Computed values

| compound | space group | system | expt. | method | remark | result |
|---|---|---|---|---|---|---|
| NbSi6V2 | C222, orthorhombic | - | - | MACE-MPA-0 (machine-learned potential) | - | G_VRH 145.8 GPa; E_Hill 354.1 GPa |
| As2Ga7P4Sb | Cm, monoclinic | - | - | GFN1-xTB (tight binding) | - | G_VRH 33.61 GPa; E_Hill 85.68 GPa; νH 0.275; estimated Vickers hardness (empirical correlation) 5.075 GPa; longitudinal wave speed cL in a polycrystal 4.945 km/s; polycrystalline shear wave velocity 2.756 km/s |
| copper | Fm-3m, cubic | - | shear modulus = 44 GPa (approximate value), Young's modulus = 117 GPa (hard temper), C11 = 169 GPa (cubic, 298 K), C12 = 123 GPa (fcc, single crystal, 298 K), C44 = 75 GPa (single crystal, 300 K), Poisson's ratio = 0.34 (isotropic) | SevenNet-l3i5 (machine-learned potential) | - | G_VRH 40.25 GPa; E_Hill 111.1 GPa; elastic modulus C11 182.5 GPa; elastic modulus C12 141.7 GPa; elastic modulus C44 63.25 GPa; νH 0.381 |
| AlBaCdSi2 | P3m1, trigonal | - | - | MACE-MPA-0 (machine-learned potential) | - | G_VRH 21.21 GPa; E_Hill 54.87 GPa; elastic modulus C11 73.44 GPa; elastic modulus C12 25.89 GPa; elastic modulus C13 30.62 GPa; elastic modulus C33 78.87 GPa |
| Fe9Ni | P-6m2, hexagonal | - | - | EAM (force field) | - | G_VRH 28.51 GPa; E_Hill 78.76 GPa; elastic modulus C11 156.2 GPa; elastic modulus C12 128.3 GPa; elastic modulus C13 51.96 GPa; elastic modulus C33 218.1 GPa |
| AlAs3In2 | I-4m2, tetragonal | - | - | PBE | - | G_VRH 29.24 GPa; E_Hill 74.35 GPa; elastic modulus C11 99.94 GPa; elastic modulus C12 22.61 GPa; elastic modulus C13 40.94 GPa; elastic modulus C33 79.21 GPa |
| InGa2Al3Sb6 | Cm | - | - | SevenNet-l3i5 (machine-learned potential) | - | G_VRH 16.80 GPa; E_Hill 43.87 GPa |
| HfTi3N4 | Pm-3m | - | - | MACE-MPA-0 (machine-learned potential) | - | G_VRH 149.3 GPa; E_Hill 375.8 GPa; elastic modulus C11 531.4 GPa; elastic modulus C12 124.1 GPa; elastic modulus C44 121.0 GPa; νH 0.259 |
| GeHfO4 | P-42_1m, tetragonal | - | - | MACE-MPA-0 (machine-learned potential) | - | G_VRH 99.79 GPa; E_Hill 254.2 GPa; elastic modulus C11 239.8 GPa; elastic modulus C12 153.1 GPa; elastic modulus C13 129.7 GPa; elastic modulus C33 408.2 GPa |
| rhombohedral potassium niobate | R3m, rhombohedral | - | - | MACE-MPA-0 (machine-learned potential) | - | G_VRH 29.31 GPa; E_Hill 79.76 GPa; elastic modulus C11 177.7 GPa; elastic modulus C12 67.25 GPa; elastic modulus C13 44.96 GPa; elastic modulus C33 187.8 GPa |
| Cd2Hg6S5Se3 | P3m1, trigonal | - | - | PET-OMat-S (machine-learned potential) | - | G_VRH 16.00 GPa; E_Hill 43.07 GPa; elastic modulus C11 68.90 GPa; elastic modulus C12 38.42 GPa; elastic modulus C13 31.11 GPa; elastic modulus C33 79.26 GPa |
| B4GaP5 | Cm, monoclinic | - | - | PET-OMAD-S (machine-learned potential) | - | G_VRH 102.0 GPa; E_Hill 246.7 GPa; νH 0.209; estimated Vickers hardness (empirical correlation) 15.41 GPa; longitudinal wave speed cL in a polycrystal 8.977 km/s; polycrystalline shear wave velocity 5.446 km/s |
| Br6Rb2Se | Fm-3m, cubic | - | - | PET-OMAD-S (machine-learned potential) | - | G_VRH 6.99 GPa; E_Hill 17.71 GPa; elastic modulus C11 19.28 GPa; elastic modulus C12 9.31 GPa; elastic modulus C44 8.77 GPa; νH 0.266 |
| Al10MoW | P312, trigonal | - | - | PET-OMAD-S (machine-learned potential) | - | G_VRH 96.39 GPa; E_Hill 233.0 GPa; elastic modulus C11 245.6 GPa; elastic modulus C12 64.47 GPa; elastic modulus C13 75.54 GPa; elastic modulus C33 281.7 GPa |
| rhombohedral tungsten disulfide | - | - | WS2 (P63/mmc): Young's modulus = 302.4 GPa (monolayer) | PBE+D3(BJ) | - | G_VRH 48.87 GPa; E_Hill 117.5 GPa; elastic modulus C11 255.1 GPa; elastic modulus C12 54.99 GPa; elastic modulus C13 15.14 GPa |
| Ag3Au2Pd3 | P4mm, tetragonal | - | - | PET-MAD-S 1.6 (machine-learned potential) | - | G_VRH 36.26 GPa; E_Hill 98.93 GPa; elastic modulus C11 150.0 GPa; elastic modulus C12 100.3 GPa; elastic modulus C13 109.5 GPa; elastic modulus C33 155.5 GPa |
| As2Bi2GaIn3 | P-4m2, tetragonal | on the lattice of In3GaAs2Sb2 | - | MACE-MPA-0+D3(BJ) (machine-learned potential) | - | G_VRH 13.95 GPa; E_Hill 38.98 GPa; elastic modulus C11 83.75 GPa; elastic modulus C12 44.91 GPa; elastic modulus C13 59.45 GPa; elastic modulus C33 74.53 GPa |
| InLiO | P4/mmm, tetragonal | - | - | MACE-MPA-0 (machine-learned potential) | - | G_VRH 31.24 GPa; E_Hill 81.83 GPa; largest normal-mode wavenumber at the simulation cell's Brillouin-zone center 362.3 1/cm |
| AlC4Nb6Si | P-6m2, hexagonal | - | - | PET-MAD-S 1.6 (machine-learned potential) | - | G_VRH 112.4 GPa; E_Hill 284.3 GPa; elastic modulus C11 315.6 GPa; elastic modulus C12 111.7 GPa; elastic modulus C13 164.6 GPa; elastic modulus C33 302.7 GPa |
| zinc-blende aluminum phosphide | - | - | - | PW91 | - | G_VRH 47.31 GPa; E_Hill 119.3 GPa; elastic modulus C11 126.4 GPa; elastic modulus C12 61.65 GPa; elastic modulus C44 61.00 GPa |
| GeN8Si4Zr | Pm, monoclinic | - | - | GFN1-xTB (tight binding) | doubtful: the cell is unstable against strain in DFT | G_VRH 48.81 GPa; E_Hill 129.7 GPa; νH 0.329; longitudinal wave speed cL in a polycrystal 7.051 km/s; polycrystalline shear wave velocity 3.562 km/s; Debye temperature ΘD from the average sound velocity 519.7 K |
| NbV3O8 | Cmmm | - | - | PET-OMat-S (machine-learned potential) | - | G_VRH 97.08 GPa; E_Hill 253.3 GPa; νH 0.305; longitudinal wave speed cL in a polycrystal 8.551 km/s; polycrystalline shear wave velocity 4.532 km/s; Debye temperature ΘD from the average sound velocity 679.3 K |
| Al2Co5Pt | R-3m, rhombohedral | - | - | EAM (force field) | - | G_VRH 53.55 GPa; E_Hill 146.6 GPa; elastic modulus C11 290.5 GPa; elastic modulus C12 147.0 GPa; elastic modulus C13 120.8 GPa; elastic modulus C33 317.0 GPa |
| Ga6N5P | P3m1, trigonal | - | - | PET-OMAD-S (machine-learned potential) | - | G_VRH 79.26 GPa; E_Hill 202.6 GPa; elastic modulus C11 254.3 GPa; elastic modulus C12 111.0 GPa; elastic modulus C13 81.77 GPa; elastic modulus C33 313.7 GPa |